{"formula": "Zr2Rh2BiSb", "sg": "R3m", "case": "+1% uniaxial strain along [0001]", "xc": "MACE-MPA-0 (machine-learned potential)", "volume per atom [Å³ per atom]": 22}
{"formula": "AgLi3H8N4", "sg": "I-4", "case": "(001) plane strained biaxially by +3%, remaining dimensions unchanged", "xc": "revTPSS", "directional harmonic mean hole mass ⟨1/m_h*⟩⁻¹ [m_e]": 2.721}